First-principles data

Task: estimate the LAK on r²SCAN geometries result for an O atom (bonded to 3 In and 1 Ga; 2.86 Å from the defect) at an O vacancy (charge 0; the missing O was bonded to 1 In and 2 Zn; nearest metals Zn at 1.4 Å, In at 1.7 Å, Zn at 1.8 Å, In at 3.2 Å and Zn at 3.5 Å) in InGaZnO4 (amorphous, quench rate = 270 K/ps) (remark: such values missed their lab check; a learned potential made the glass; the structure isn't a minimum in HSE06).
Answer: C_Q (e²qQ/h) of ¹⁷O -1.21 MHz

Q: What does r²SCAN with semicore states give for an O atom (bonded to 1 In, 1 Ga and 1 Zn at 1.80 to 2.17 Å) in amorphous multicomponent oxide with In, Ga and Zn cations in a mole ratio of 2:1:1 (quenched sample no. 3, free of defects) (remark: such values missed their lab check; a learned potential made the glass)?
A: The C_Q (e²qQ/h) of ¹⁷O is 3.85 MHz.

Task: estimate the HSE06 on r²SCAN geometries result for an O atom (bonded to 4 In and 1 Ga; to 3 In and 1 Ga without the defect; 3.37 Å from the defect) at interstitial H (charge -1; as H on metal; nearest metals Zn at 1.6 Å, In at 2.0 Å, Zn at 3.0 Å, Ga at 3.1 Å and Zn at 3.2 Å) in amorphous multicomponent oxide with In, Ga and Zn cations in a mole ratio of 5:1:6 (remark: such values missed their lab check; a learned potential made the glass; usually not the lowest form at this charge).
Answer: C_Q (e²qQ/h) of ¹⁷O 3.21 MHz

Q: What does LAK on r²SCAN geometries give for an O atom (bonded to 1 In, 1 Ga and 2 Zn at 1.84 to 2.19 Å) in amorphous multicomponent oxide with In, Ga and Zn cations in a mole ratio of 1:3:2 (quenched sample no. 2, free of defects) (remark: such values missed their lab check; a learned potential made the glass)?
A: The C_Q (e²qQ/h) of ¹⁷O is -2.68 MHz.